First-principles data

Within HSE06, C8H10N2OS (space group P-1) is found to have a theoretical smallest valence-to-conduction band separation at the same k-point of 4.44 eV and a theoretical band gap with SOC of 4.34 eV.

SnGaZn11 (space group #12) was studied in r²SCAN, where its average partial charge on zinc by Bader partitioning equals -0.01 e, its average partial charge on gallium by Bader partitioning equals -0.18 e and its average partial charge on tin by Bader partitioning equals 0.32 e.